## *BCl3 → *BCl2 + *Cl on Mo(321) predosed with boron to 23.4 atoms nm⁻², 1.11 nm² cell
harmonic transition-state theory on optB88-vdW//rev-vdW-DF2 results
remark: the same calculation in rev-vdW-DF2 missed its lab check on clean surfaces' barriers; the surface itself rearranges; the layer rearranges into a lower form than its reference; an adsorbed state may be short-lived; the layer has a lower arrangement that the search missed; the saddle has no imaginary mode on a rigid slab; counts from the reactant's rearranged layer
log10 of the forward rate constant in s⁻¹ (200 °C): 12.4
log10 of the forward rate constant in s⁻¹ (300 °C): 12.5
log10 of the forward rate constant in s⁻¹ (400 °C): 12.5

## the reaction SiHBr* → SiBr* + H* on Si-terminated Mo3Si(110)
harmonic transition-state theory on RPBE//rev-vdW-DF2 results
log10 of the forward rate constant in s⁻¹ (200 °C): 10.4
log10 of the forward rate constant in s⁻¹ (300 °C): 10.9
log10 of the forward rate constant in s⁻¹ (400 °C): 11.3

## the reaction cyclo[C(CH(CH3)2)CHCHC(CH3)(O)CHCH]* → cymene* + O* on Ru(10-11), cymene: p-cymene
harmonic transition-state theory on r2SCAN+rVV10//rev-vdW-DF2 results
remark: the same calculation in rev-vdW-DF2 missed its lab check on barriers
log10 of the forward rate constant in s⁻¹ (200 °C): 8.3
log10 of the forward rate constant in s⁻¹ (300 °C): 9.2
log10 of the forward rate constant in s⁻¹ (400 °C): 9.8
log10 of the backward rate constant in s⁻¹ (300 °C, per site at unit coverages): -2.4

## the reaction Ir(EtCp)(chd)* → Ir(EtCp)* + chd* on Ir(111) precovered with 1.2 (EtCp) per nm², 1.61 nm² cell, chd: 1,3-cyclohexadiene
harmonic transition-state theory on RPBE//rev-vdW-DF2 results
remark: may be too fast, as any rise to the separated fragments isn't counted; the reactant is unbound in this method, so this means little
log10 of the forward rate constant in s⁻¹ (200 °C): -26.6
log10 of the forward rate constant in s⁻¹ (300 °C): -20.0
log10 of the forward rate constant in s⁻¹ (400 °C): -15.3

## CH2N(ads) → CH2(ads) + N(ads) on Si-terminated Mo5Si3(110)
harmonic transition-state theory on RPBE//rev-vdW-DF2 results
log10 of the forward rate constant in s⁻¹ (200 °C): -1.3
log10 of the forward rate constant in s⁻¹ (300 °C): 1.2
log10 of the forward rate constant in s⁻¹ (400 °C): 3.0
log10 of the backward rate constant in s⁻¹ (300 °C, per site at unit coverages): -2.0

## elementary step CH3NH2* → CH3* + NH2* on CoSi(100) with mixed Co/Si termination
harmonic transition-state theory on r2SCAN+rVV10//rev-vdW-DF2 results
remark: the same calculation in rev-vdW-DF2 missed its lab check on barriers; only an estimate, as no saddle converged; the slab's lower magnetic state isn't used
log10 of the forward rate constant in s⁻¹ (200 °C): -4.9
log10 of the forward rate constant in s⁻¹ (300 °C): -1.8
log10 of the forward rate constant in s⁻¹ (400 °C): 0.4
log10 of the reaction probability per collision from the gas (300 °C): -5.3

## reaction Ti(N(CH3)2)2(Cp)* → Ti(N(CH3)2)(Cp)* + N(CH3)2* on Si-terminated TiSi(210) (axes b < c < a)
harmonic transition-state theory on RPBE//rev-vdW-DF2 results
log10 of the forward rate constant in s⁻¹ (200 °C): 12.6
log10 of the forward rate constant in s⁻¹ (300 °C): 12.8
log10 of the forward rate constant in s⁻¹ (400 °C): 13.0
log10 of the backward rate constant in s⁻¹ (300 °C, per site at unit coverages): 8.4

## reaction Al(Me-amd)(CH3)2* → Al(Me-amd)(CH3)* + CH3* on Al-terminated RuAl(100), Me-amd: N,N'-dimethylacetamidinate
harmonic transition-state theory on rev-vdW-DF2 results
remark: this method missed its lab check on barriers
log10 of the forward rate constant in s⁻¹ (200 °C): 5.8
log10 of the forward rate constant in s⁻¹ (300 °C): 7.6
log10 of the forward rate constant in s⁻¹ (400 °C): 8.9
log10 of the backward rate constant in s⁻¹ (300 °C, per site at unit coverages): 7.0
log10 of the reaction probability per collision from the gas (300 °C): 0.0

## reaction Al(CH3CH(CH2)CH3)(CH2CHCH2)* → Al(CH2CHCH2)* + CH3CH(CH2)CH3* on Al/Co-terminated CoAl(110)
harmonic transition-state theory on optB88-vdW//rev-vdW-DF2 results
remark: the same calculation in rev-vdW-DF2 missed its lab check on barriers
log10 of the forward rate constant in s⁻¹ (200 °C): 0.4
log10 of the forward rate constant in s⁻¹ (300 °C): 2.4
log10 of the forward rate constant in s⁻¹ (400 °C): 3.8
log10 of the backward rate constant in s⁻¹ (300 °C, per site at unit coverages): 4.9

## SiF3* → SiF2* + F* on Rh(211)
harmonic transition-state theory on optB88-vdW//rev-vdW-DF2 results
remark: the same calculation in rev-vdW-DF2 missed its lab check on barriers
log10 of the forward rate constant in s⁻¹ (200 °C): 4.0
log10 of the forward rate constant in s⁻¹ (300 °C): 5.6
log10 of the forward rate constant in s⁻¹ (400 °C): 6.6
log10 of the backward rate constant in s⁻¹ (300 °C, per site at unit coverages): 8.9

## the reaction HCl* + O* → OH* + Cl* on Si-terminated tetragonal MoSi2(112)
harmonic transition-state theory on rev-vdW-DF2 results
remark: this method missed its lab check on barriers; the surface itself rearranges
log10 of the forward rate constant in s⁻¹ (200 °C, per site at unit coverages): 12.3
log10 of the forward rate constant in s⁻¹ (300 °C, per site at unit coverages): 12.2
log10 of the forward rate constant in s⁻¹ (400 °C, per site at unit coverages): 12.0
log10 of the backward rate constant in s⁻¹ (300 °C, per site at unit coverages): -1.2

## elementary step CH3CH* + O* → CH3C* + OH* on Cu(111)
harmonic transition-state theory on optB88-vdW//rev-vdW-DF2 results
remark: the same calculation in rev-vdW-DF2 missed its lab check on barriers
log10 of the forward rate constant in s⁻¹ (200 °C, per site at unit coverages): 4.3
log10 of the forward rate constant in s⁻¹ (300 °C, per site at unit coverages): 5.9
log10 of the forward rate constant in s⁻¹ (400 °C, per site at unit coverages): 7.0
log10 of the backward rate constant in s⁻¹ (300 °C, per site at unit coverages): 2.2

## TiHBr3* + H* → TiBr3* + H2* on γ-TiAl(110) (Al termination)
harmonic transition-state theory on optB88-vdW//rev-vdW-DF2 results
remark: the same calculation in rev-vdW-DF2 missed its lab check on barriers; the saddle is only one stage's, and another may be higher; a lower path, on which other bonds change too, may exist; DFT didn't follow the whole path
log10 of the forward rate constant in s⁻¹ (200 °C, per site at unit coverages): -2.0
log10 of the forward rate constant in s⁻¹ (300 °C, per site at unit coverages): 0.7
log10 of the forward rate constant in s⁻¹ (400 °C, per site at unit coverages): 2.6
log10 of the backward rate constant in s⁻¹ (300 °C, per site at unit coverages): 5.8

## reaction SiH3OCH(CH2N(CH3)2)(CH3)* → SiH2OCH(CH2N(CH3)2)(CH3)* + H* on Ni/Si-terminated NiSi(010) (axes b < a < c)
harmonic transition-state theory on RPBE//rev-vdW-DF2 results
remark: it probably has a faster way to split; the reactant is unbound in this method, so this means little
log10 of the forward rate constant in s⁻¹ (200 °C): 12.7
log10 of the forward rate constant in s⁻¹ (300 °C): 12.8
log10 of the forward rate constant in s⁻¹ (400 °C): 12.9

## Rh(CH2CCH2)(CO)2* decomposition to Rh(CO)2* + CH2CCH2* on an Si-terminated MnP-type RhSi(011) slab with axes labelled so that b < a < c
harmonic transition-state theory on RPBE//rev-vdW-DF2 results
log10 of the forward rate constant in s⁻¹ (200 °C): 5.2
log10 of the forward rate constant in s⁻¹ (300 °C): 6.7
log10 of the forward rate constant in s⁻¹ (400 °C): 7.7
log10 of the backward rate constant in s⁻¹ (300 °C, per site at unit coverages): 5.3

## reaction cyclo[CH(SiCl3)CHCHCHCH]* → cyclo[CH(SiCl2)CHCHCHCH]* + Cl* on Si-terminated C49-TiSi2(021) (axes a < c < b)
harmonic transition-state theory on RPBE//rev-vdW-DF2 results
remark: DFT didn't follow the whole path; the reactant is unbound in this method, so this means little
log10 of the forward rate constant in s⁻¹ (200 °C): -2.5
log10 of the forward rate constant in s⁻¹ (300 °C): -0.1
log10 of the forward rate constant in s⁻¹ (400 °C): 1.5

## ZnCl2* → ZnCl* + Cl* on Co(0001)
harmonic transition-state theory on r2SCAN+rVV10//rev-vdW-DF2 results
remark: the same calculation in rev-vdW-DF2 missed its lab check on barriers; the saddle is mainly another motion than the bond's breaking; further bonds break past the saddle
log10 of the forward rate constant in s⁻¹ (200 °C): 12.2
log10 of the forward rate constant in s⁻¹ (300 °C): 12.2
log10 of the forward rate constant in s⁻¹ (400 °C): 12.2
log10 of the backward rate constant in s⁻¹ (300 °C, per site at unit coverages): 5.7
log10 of the reaction probability per collision from the gas (300 °C): 0.0

## dissociation of Mo(CO)4* into Mo(CO)3* and CO* on Mo/N-terminated β-Mo2N(001)
harmonic transition-state theory on optB88-vdW//rev-vdW-DF2 results
remark: the same calculation in rev-vdW-DF2 missed its lab check on barriers; a bond is so stretched that an adsorbate may be little more than its pieces; a ligand is bound by another atom than usual; the saddle has no imaginary mode on a rigid slab
log10 of the forward rate constant in s⁻¹ (200 °C): 8.3
log10 of the forward rate constant in s⁻¹ (300 °C): 9.1
log10 of the forward rate constant in s⁻¹ (400 °C): 9.7

## the reaction cyclo[CH(CH2CH3)CH2CH2CH2CH2]* → cyclo[C(CH2CH3)CH2CH2CH2CH2]* + H* on Al/Ni-terminated NiAl(110)
harmonic transition-state theory on rev-vdW-DF2 results
remark: this method missed its lab check on barriers; the barrier may be too low, as DFT didn't follow the whole path
log10 of the forward rate constant in s⁻¹ (200 °C): -1.5
log10 of the forward rate constant in s⁻¹ (300 °C): 0.9
log10 of the forward rate constant in s⁻¹ (400 °C): 2.6
log10 of the backward rate constant in s⁻¹ (300 °C, per site at unit coverages): 8.3
log10 of the reaction probability per collision from the gas (300 °C): -11.1

## the reaction CH3CHC* → CH2CHC* + H* on Ni(111)
harmonic transition-state theory on r2SCAN+rVV10//rev-vdW-DF2 results
remark: the same calculation in rev-vdW-DF2 missed its lab check on barriers
log10 of the forward rate constant in s⁻¹ (200 °C): 5.1
log10 of the forward rate constant in s⁻¹ (300 °C): 6.4
log10 of the forward rate constant in s⁻¹ (400 °C): 7.4
log10 of the backward rate constant in s⁻¹ (300 °C, per site at unit coverages): 7.9

## elementary step Ti(NH)Cl2* → TiCl2* + NH* on TiN(100) with mixed N/Ti termination
harmonic transition-state theory on RPBE//rev-vdW-DF2 results
remark: the barrier may be too low, as DFT didn't follow the whole path
log10 of the forward rate constant in s⁻¹ (200 °C): -15.5
log10 of the forward rate constant in s⁻¹ (300 °C): -10.6
log10 of the forward rate constant in s⁻¹ (400 °C): -7.2
log10 of the backward rate constant in s⁻¹ (300 °C, per site at unit coverages): 4.5

## TiF2* dissociation to TiF* + F* on the Ti5Si3(0001) surface exposing both Si and Ti
harmonic transition-state theory on rev-vdW-DF2 results
remark: this method missed its lab check on barriers; the program warned about an electronic state
log10 of the forward rate constant in s⁻¹ (200 °C): 5.6
log10 of the forward rate constant in s⁻¹ (300 °C): 6.9
log10 of the forward rate constant in s⁻¹ (400 °C): 7.8
log10 of the backward rate constant in s⁻¹ (300 °C, per site at unit coverages): 4.3

## Al(C2H5)3Br(ads) → Al(C2H5)3(ads) + Br(ads) on Al-terminated Al3Ta(110)
harmonic transition-state theory on rev-vdW-DF2 results
remark: this method missed its lab check on barriers; the barrier may be too low, as DFT didn't follow the whole path
log10 of the forward rate constant in s⁻¹ (200 °C): 8.7
log10 of the forward rate constant in s⁻¹ (300 °C): 9.4
log10 of the forward rate constant in s⁻¹ (400 °C): 9.9
log10 of the backward rate constant in s⁻¹ (300 °C, per site at unit coverages): 7.0

## Ni(CH2CHCH2)2* → Ni(CH2CHCH2)* + CH2CHCH2* on Si-terminated NiSi2(111)
harmonic transition-state theory on RPBE//rev-vdW-DF2 results
log10 of the forward rate constant in s⁻¹ (200 °C): 12.3
log10 of the forward rate constant in s⁻¹ (300 °C): 12.5
log10 of the forward rate constant in s⁻¹ (400 °C): 12.6
log10 of the backward rate constant in s⁻¹ (300 °C, per site at unit coverages): 8.2
log10 of the reaction probability per collision from the gas (300 °C): 0.0